According to HSE06-D3(BJ)//r2SCAN+rVV10 with a ωB97M-V cluster correction, the reaction H2O(g) → OH* + H* (dissociative adsorption; OH goes to the Sn atom and H to the Ge atom) at the two atoms of one dimer (bare Ge and bare Sn) on H-terminated Ge(001)-(2×1) except at the reaction site (surface supercell of 2.56 nm²) (remark: not checked against measurements) has a binding energy before reaction (negative if bound) of -0.63 eV and an energy of reaction, from isolated reactants to product of -1.07 eV. At the RPBE//rev-vdW-DF2 level, Ni(CH2CHCH2)2 adsorbed on the (10-11) facet of Ni2Al3 with Al as the terminating layer (remark: the same calculation in rev-vdW-DF2 missed its lab check on binding energies; some starts fell apart, so it may be short-lived) shows an adsorption free energy in the harmonic approximation at 200 °C and 10 Pa of -0.87 eV, an adsorption free energy in the harmonic approximation at 300 °C and 10 Pa of -0.61 eV and an adsorption free energy in the harmonic approximation at 400 °C and 10 Pa of -0.35 eV. At the HSE06 ΔSCF on r2SCAN+rVV10 geometries level, an O atom (bonded to C; one of 3 alike) of intact adsorbed dicobalt hexacarbonyl tert-butylacetylene on bare monoclinic HfO2(-111) (coverage 0.76 per nm²) (remark: its lab check passed, but had no case like this; at best metastable, as a reacted form is lower; less sure, as electrons probably drifted into a level that the hole pulls down) shows a BE(O 1s) relative to E_vac of the surface prior to adsorption (single-line experimental calibration) of 538.33 eV and an E_B(O 1s) − E_B(substrate O 1s) of 2.85 eV. According to DFT-HSE06, Ag on Zn's site next to Si on Zn's site in wurtzite ZnO (space group P63mc) (charge +2, spin 1/2, about C1 symmetry, nucleus: O with 3 Zn at 1.95 to 2.00 Å and 1 Ag at 2.13 Å, 2.13 Å from the atom with the most spin) has an isotropic ¹⁷O HFCC of -51.1 MHz, an anisotropic ¹⁷O hyperfine coupling constant b (A∥ = a + 2b) of -40.6 MHz, a ¹⁷O quadrupolar coupling constant C_Q of -4.34 MHz, a quadrupolar asymmetry parameter η_Q of 0.10, a site spin magnetisation (Voronoi-cell integration) of 0.243 electrons and a net s-electron spin within the atom's projector augmented-wave sphere of 0.008 electrons. At the LC-ωPBE-D3(BJ)/SMD//B3LYP-D4 level, the GeH(GeH3)(OH)-GeH3 germanium cluster model with its Ge-Ge bond oxidized by H2O2 and HF in aqueous solution (3 extra explicit H2O, preassociated etchant at 1 mol/L, multistep oxidation) (remark: this method missed its lab check; ωB97M-V's barriers for Ge and SiGe are far above those from measured etch rates) shows a Gibbs free energy of activation ΔG‡ at 25 °C for the greatest climb from the reactants or any previously reached minimum of 154.1 kJ/mol and a per-bond log10 TST rate (rate in s⁻¹) for 1 M preassociated etchant at T = 25 °C of -14.2. According to PBEsol on rescaled r2SCAN geometries, a free-standing [100] nanowire (d = 0.78 nm) of cubic trimolybdenum silicide (space group Pm-3n) (longitudinal transport at 300 K, one 16-atom Mo12Si4 unit per period) (remark: not checked against measurements) has a G_ball (ΔE_F = -0.2 eV) of 7.49 G₀, a G_ball (ΔE_F = -0.1 eV) of 6.52 G₀, a G_ball (ΔE_F = +0.1 eV) of 5.30 G₀ and a G_ball (ΔE_F = +0.2 eV) of 5.58 G₀. According to DFT-PBEsol, the band of the Hf-O stretch of OH bonded to Hf (the 3rd highest in wavenumber of 3 such; one mode per cell) at the reacting site after the step O-Hf(C5H5)(OH)2* + H2O → O-Hf(OH)3* + CpH (earlier: HfCp(NMe2)3 binds at O-H and loses NMe2 as HNMe2, then H2O replaces the grafted group's NMe2 with OH, releasing HNMe2 (twice)) on (101) surface of α-cristobalite SiO2 with 4.9 Q³ silanols/nm² (simulation cell of 1.6 nm²) (remark: the product may have lower forms) has an average length of the bonds undergoing the stretching vibration of 2.007 Å. According to r2SCAN on PBEsol geometries, randomly placed S atoms on Cu sites in Cu (space group Fm-3m) (2.9 per 100 lattice sites) has an approximate Cu share of the projected DOS at the Fermi level of 98 % and an approximate S share of the projected DOS at the Fermi level of 2 %. At the r2SCAN-D4//ωB97X-D3(BJ) level, the gas-phase ligand exchange MoHCp(CO)3 + AlCl3 → MoHCl(CO)3 + AlCpCl2 (remark: not checked against measurements) shows a ΔH_TS (298 K, singlet, step 1 of 2, vs. separated reactants) of 62.0 kJ/mol. According to r2SCAN with HSE06 band edges, Ag on Li's site in ferroelectric LiNbO3 (space group R3c) (remark: a charge may not be stable) has a zero-phonon line (ZPL) for electron capture at q = +1 of 3.05 eV, a Franck–Condon shift for electron capture at charge +1 of 1.12 eV, a ⟨ħω⟩ (e⁻ capture, initial q = +1) of 54 meV, a lower limit of the Huang-Rhys parameter for electron capture at q = +1 of 20.6, a classical ΔE_b for nonradiative electron capture at charge +1 of 0.84 eV and a FWHM at 300 K of the luminescence from electron capture by a centre of charge +1 of 0.66 eV. According to G0W0 from r2SCAN + r2SCAN relaxation energies, Zr-site Cr in orthorhombic lead zirconate (remark: less sure for a partly filled d or f shell; a charge may not be stable; the host's gap is unsure; not converged with the cell's size; not checked against measurements) has an E(2+/+) - E_VBM of 0.99 eV. At the HSE06 + one-dimensional multiphonon theory level, C on B's site in BN (space group F-43m) (net spin 1 μB at charge 0 and 0 μB at charge -1) (remark: one charge is never the lowest (negative U); near or past the s-wave limit, so it only shows fast capture; such values missed their lab check badly, and real capture can be far faster) shows a direct multiphonon electron capture cross-section at 300 K, charge state 0 of 4.3e-14 cm², a direct multiphonon electron capture cross-section at 150 K, charge state 0 of 6e-14 cm², a direct multiphonon electron capture cross-section at 450 K, charge state 0 of 3.7e-14 cm², a nonradiative electron capture coefficient at 300 K, direct multiphonon emission, for a center initially in charge state 0 of 7.9e-07 cm³/s and an activation energy of the electron capture cross-section near 300 K, charge state 0 of -0.01 eV. At the r2SCAN+rVV10 with HSE06 band edges level, Al-site Ta in tetragonal ordered AlSb0.5As0.5 (space group P-4m2) (alloy with ordered site occupancies) shows a minimum stable charge state of 0.00 e. According to PBE0-D3(BJ)/SMD//B3LYP-D4, the aqueous reaction Si(OH)2(OSiH3)(CH2NH2) + H3PO4 → Si(OH)2(CH2NH2)(OP(O)(OH)2) + SiH3(OH) (undissociated molecules at 1 mol/L in pure water, no explicit solvent) (remark: checked against only a few measurements) has a free-energy change ΔG from reactants to products at 25 °C of -57.8 kJ/mol. According to PBEsol ΔSCF on r2SCAN geometries, a Ti atom (bonded to 5 N at 2.08 to 2.14 Å and 1 O at 2.09 Å; bonded to the added O; 2.1 Å into the electrode from the electrode's outer plane) at O on N's site (in the electrode's outer plane) in a stack of ZrO2 (monoclinic, (010) orientation) between TiN(001) electrode layers (remark: atoms' shifts narrowly missed their lab check; one small model of the interface; the stack has a lower, rebuilt form; the stack's own moments are left out) has a Ti 2p3/2 BE (vs. E_F, calibrated to one measured line) of 455.51 eV, a Ti 2p CLS vs. the average BE in the defect-free electrode interior of -0.04 eV, an initial-state part of ΔE_B(Ti 2p) w.r.t. the mean E_B of interior electrode sites with the defect absent of 0.04 eV and a final-state contribution to the Ti 2p core-level shift relative to the mean line inside the electrode without the defect of -0.08 eV. According to HSE06-D3(BJ)//r2SCAN+rVV10, the reaction Al(SCH3)3* + 3 H* (on O) → Al vacancy holding 3 H + Al(SCH3)3(g) at a top Al atom (originally bonded to 3 O) on bare (0001) surface of α-Al2O3 (cell area 1.37 nm²) (remark: not checked against measurements) has a desorption energy of the volatile etch product of 7.03 eV. At the binary-encounter-Bethe (BEB) theory on G0W0 levels//ωB97X-D3(BJ) level, gaseous Si(NMe2)3(NEtMe) (name: tris(dimethylamino)(ethylmethylamino)silane) (remark: not checked against measurements) shows a peak position of the electron-impact ionization cross section of 72 eV. At the ωB97M-V/SMD//B3LYP-D4 with 12 explicit outer waters level, the uncharged aqueous species [As(C2H3O2)2(OH)(H2O)] (seesaw, singlet, ligand bound by 2 carboxyl O; ligand, in any protonation state: acetate) shows a Σq_IAO(outer H2O) of -0.09 e. According to harmonic transition-state theory on rev-vdW-DF2, the reaction MoCl4* → MoCl3* + Cl* on Mo(321) precovered with 12.6 NH per nm² (1.11 nm² cell) (remark: this method missed its lab check on clean surfaces' barriers; it may split as it lands; may be too fast, as any rise to the separated fragments isn't counted) has a log₁₀ of the forward rate constant k_f (s⁻¹) at 200 °C of 2.7, a log₁₀ of the forward rate constant k_f (s⁻¹) at 300 °C of 4.4 and a log₁₀ of the forward rate constant k_f (s⁻¹) at 400 °C of 5.7. At the RPBE//rev-vdW-DF2 level, dissociation of adsorbed Ta(N(CH3)2)4(NH2) into adsorbed Ta(N(CH3)2)3(NH2) and adsorbed N(CH3)2 on N-terminated ε-TaN(10-11) (remark: this method puts whole depositions too far uphill) shows a reaction energy E_rxn, non-interacting separate adsorbates of -2.58 eV. At the PBEsol at r2SCAN's lattice level, B on Ge's site next to Sb on Si's site in zinc-blende SiGe (space group F-43m) (an ordered alloy, charge 0, C3v symmetry, local vibrational mode: the 2nd highest of 3) shows a harmonic mode frequency ω (64-site supercell, Brillouin zone sampled at one point) of 503 cm-1. At the RPBE level, trivalent Si center back-bonded to two Si atoms and one O atom near the Si(001)/HfO2 interface (0.4 Å into the Si from interface 1, the upper (001) face of Si against HfO2, total charge 0, reaction: Si-F + H2O → Si-OH + HF) (remark: one path at one site in one model; an end point may not be fully relaxed; more than one step, with one saddle converged; not checked against measurements) shows an E_TS − E_IS of 0.57 eV and a back-reaction barrier, E_b,rev of 0.06 eV. At the r2SCAN+rVV10 level, polar Pca2₁ Hf0.5Zr0.5O2 containing Ba on 6.25% of cation sites together with compensating O-site vacancies on 3.12% of O sites (biaxially strained (0%) (111) film, one Hf15Zr15Ba2O62 special quasi-random supercell, monodomain state, direction 1 the long axis and direction 3 the polar axis, with P measured from fluorite) (remark: not checked against measurements) shows a piezoelectric constant e33 of -1.60 C m⁻², a piezoelectric constant e31 of -1.53 C m⁻², a piezoelectric constant e32 of -2.00 C m⁻², a piezoelectric constant e15 of -0.30 C m⁻² and a piezoelectric constant e24 of 0.50 C m⁻². At the LC-ωPBE-D3(BJ)/SMD//B3LYP-D4 with no outer waters level, the aqueous conversion of [WF2(OH)2(H2O)2] (distorted octahedral, triplet) to [WOF2(H2O)3] (octahedral, singlet) (H₂O(l) used to balance the equation) (remark: not checked against measurements) shows a standard Gibbs energy difference (products − reactants) at 25 °C of 72.9 kJ/mol. According to DFT-HSE06, Ir on Ta's site in Aurivillius-phase SrBi2Ta2O9 (space group Cmc21) has a ZPL energy for hole capture by the -1 charge state of 1.99 eV, a Franck–Condon shift for hole capture at charge -1 of 0.89 eV, a mean energy of the phonons coupled to hole capture by a centre of charge -1 of 71 meV, a classical barrier ΔE_b for non-radiative hole capture in the -1 charge state of 0.34 eV, a luminescence peak if a centre of charge -1 captures a hole radiatively of 1.09 eV and a FWHM at 300 K of the luminescence from hole capture by a centre of charge -1 of 0.63 eV. At the r2SCAN on HSE06 geometries level, a pair made of N-site As and Ga-site Mn in hexagonal gallium nitride (charge 0, spin 2, about C3v symmetry, nucleus: As with 3 Ga at 2.30 Å and 1 Mn at 2.31 Å, part of the defect, 2.31 Å from the atom with the most spin) shows a quadrupole coupling constant e²qQ/h of ⁷⁵As of 96.5 MHz and a site spin magnetisation (Voronoi-cell integration) of -0.151 electrons. At the LAK with a full core hole on r2SCAN geometries level, an O atom (neighbours Ga at 1.88 Å (which has 4 O), Ga at 1.98 Å (5 O), Ga at 2.18 Å (5 O)) in amorphous In-Ga oxide (In:Ga = 1:5) (defect-free, quenched sample 4, 1 eV broadening, energy scale calibrated to ZnO's measured peak) (remark: not checked against measurements; a learned potential made the glass) shows an O K-edge σ_abs at peak 1 of 3 of 1.17 Mb, a X-ray absorption cross-section σ at the 2nd of 3 O K-edge peaks of 1.15 Mb and an absolute height of the 3rd of 3 oxygen K-edge absorption peaks of 0.77 Mb. At the DFT-PBEsol level, zirconium interfacial diffusion at the coincidence-lattice interface of Ir(111) against O-terminated SiO2 α-quartz (0001) (domain-matched at 13:4 surface unit cells, 13.9° twist, SiO2 carrying strains of -0.4% and -0.4%) (remark: the same calculation in r2SCAN missed its lab check; an idealized interface; metastable, as the host can rebuild around the defect; the defect probably lies lower away from the interface) shows an E(Zr interstitial or interstitialcy) − E(most stable Zr state there) of 0.64 eV. According to DFT-PBEsol, randomly located silicon vacancy defects (V_Si) in cubic trinickel silicide (space group Pm-3m) (defect concentration 23% on the Si sublattice, 5.8 per 100 sites overall, FM starting configuration) has a typical Si–Si nearest-neighbor distance of 3.42 Å, a typical nearest-neighbor distance from Si to Ni of 2.40 Å and a typical Ni–Ni nearest-neighbor distance of 2.42 Å. At the DFT-r2SCAN level, V (space group Im-3m) (in tension along [100], other stresses relaxed) (remark: past the first instability in r2SCAN) shows a dilatation at 20% applied strain in tension of 5.8 %. At the DFT-r2SCAN level, a Zn atom (neighbours O at 1.95, 1.97, 1.98 and 2.13 Å; nearest metal Ga at 2.95 Å; 2.15 Å from the defect) at interstitial H (charge +1; as a hydroxyl; nearest metals Zn at 2.2 Å, Zn at 2.4 Å, In at 2.6 Å, Zn at 2.6 Å and Ga at 2.9 Å) in amorphous In-Ga-Zn oxide (In:Ga:Zn = 1:3:2) (remark: not checked against measurements; a learned potential made the glass; without the cell's charged background, about 0.2 eV higher per unit of positive charge; with the core hole its sign may differ) shows an initial-state Zn 1s core-level shift (CLS) from the mean Zn binding energy in the defect-free film of 0.34 eV and a defect-induced initial-state shift in the Zn 1s binding energy of the same atom of 0.40 eV. According to rev-vdW-DF2 on r2SCAN+rVV10 geometries, the reaction Si-O + H2 → Si-H + H-O of one molecule with one Si-O bond in borosilicate glass (Si30B8O72 model, Si:B = 15:4) (one typical bond, r = 1.63 Å, θ(Si–O–Si) = 126°, nearest neighbors of attacked Si: 4 O, of leaving O: 2 Si) (remark: not checked against measurements; the glass is a bond-switching model) has a reactant complex energy with respect to the isolated molecule and the empty glass of -0.04 eV.